First-principles data

Formula; Symmetry; Method; Convex hull distance ΔE_hull [meV atom⁻¹]; ρ_calc [g/cm^3]; Formation energy with SOC [eV per atom]
HgMnF₆; R3̄; r2SCAN+U; 0.0; 5.78; -2.198